Simulation summary

Q: What does DFT-r2SCAN give for orthorhombic Ti2CrSi6 (space group C222)?
A: The DOS at the Fermi level is 0.33 per eV per atom.

Task: estimate the DFT-r2SCAN result for trigonal LiLaZn2Ge2 (space group P-3m1).
Answer: DOS at the Fermi level 0.10 per eV per atom

Q: What does DFT-r2SCAN give for tetragonal La2Rh5ZnB2 (space group P4/mbm)?
A: The DOS at the Fermi level is 0.33 per eV per atom.

Q: What does DFT-r2SCAN give for YAu4Sn2 (space group R-3m)?
A: The DOS at the Fermi level is 0.43 per eV per atom.

Task: estimate the DFT-r2SCAN result for monoclinic Ca6Ag3Ge5 (space group Cm).
Answer: DOS at the Fermi level 0.40 per eV per atom

Task: estimate the DFT-r2SCAN result for MgZr2Ir3 (space group P4/mmm).
Answer: DOS at the Fermi level 0.52 per eV per atom

Task: estimate the DFT-r2SCAN result for Au3ZnGa2 (space group Pmmn).
Answer: DOS at the Fermi level 0.20 per eV per atom

Task: estimate the DFT-r2SCAN result for tetragonal Fe2NiPt9 (space group P4/mmm).
Answer: DOS at the Fermi level 0.75 per eV per atom

Task: estimate the DFT-r2SCAN result for orthorhombic HfZr2NiCu2In3 (space group Amm2).
Answer: DOS at the Fermi level 0.41 per eV per atom

Task: estimate the DFT-r2SCAN result for hexagonal UAuSi (space group P-6m2).
Answer: DOS at the Fermi level 0.75 per eV per atom

Q: What does DFT-r2SCAN give for orthorhombic Ca3Ga9Al2 (space group Immm)?
A: The DOS at the Fermi level is 0.32 per eV per atom.

Task: estimate the DFT-r2SCAN result for monoclinic Ca2Pd2Sn (space group C2/c).
Answer: DOS at the Fermi level 0.63 per eV per atom